Simulation summary

SCAN gives TiNbWAl (I4/mmm) a theoretical band gap of 0.00 eV. DFT (PBEsol) predicts that In4P2NSb (P3m1) has a lowest optical phonon at the zone centre (negative if imaginary) of 28.44 cm⁻¹. HSE03 predicts that Sc2S (P4/nmm) has a density of states within about 0.2 eV of the Fermi level of 0.611 states/eV per atom. DFT-LDA predicts that trigonal MoRuIrO6 (No. 156) ((0001) biaxial strain, ε = +0.5%) has a net magnetic moment of 0.20 μB per atom.